Calculated properties

[DFT-PBE] rhombohedral TlInP₂(112̄0) slab [No. 160], slab thickness = 10.7 Å: mean distance to the nearest neighbour = 2.580 Å, distance between the film's outermost nuclei = 9.099 Å, shortest distance between two atoms = 2.544 Å
[DFT-PBEsol] orthorhombic V₂HfTa₂C₅(010) slab [No. 71], slab thickness = 6.6 Å: mean distance to the nearest neighbour = 2.097 Å, distance between the film's outermost nuclei = 4.575 Å, shortest distance between two atoms = 1.937 Å
[DFT-PBEsol] monoclinic WP₂(100) slab [No. 12], slab thickness = 7.4 Å: mean distance to the nearest neighbour = 2.413 Å, distance between the film's outermost nuclei = 5.706 Å, shortest distance between two atoms = 2.266 Å
[DFT-PBEsol] monoclinic Ta₂Nb₂CN₃(010) slab [No. 12], slab thickness = 6.0 Å: mean distance to the nearest neighbour = 2.066 Å, distance between the film's outermost nuclei = 4.642 Å, shortest distance between two atoms = 1.994 Å